Computed values

r²SCAN predicts that a single N2 molecule in an interstitial position in amorphous 3:1 In-Ga oxide (Fermi level at the conduction band minimum, against N2 gas) (remark: a learned potential made the glass; not checked against measurements; without dispersion) has a standard deviation over sites beside voids of the formation energy (charge 0) of 0.24 eV.
HSE06 (relaxed in HSE06) gives one absorbed water molecule (undissociated or split into a hydroxyl pair) in amorphous InGaZnO4 at a reduced mass density of 5.24 g/cm³ (Fermi level at the conduction band minimum, against water vapour) (remark: a learned potential made the glass; not checked against measurements, and a related check on crystals missed; without dispersion) a standard deviation over sites beside voids of the formation energy (charge 0, as two hydroxyls) of 0.22 eV and a standard deviation over sites beside voids of the formation energy (charge 0, as a whole molecule) of 0.24 eV.
HISS gives interstitial molecular H2 in amorphous In-Ga-Zn-O with In:Ga:Zn of 2:2:1 (Fermi level at the conduction band minimum, against H2 gas) (remark: a learned potential made the glass; not checked against measurements) a standard deviation over sites beside voids of the formation energy (charge 0, where H2 stays whole) of 0.13 eV.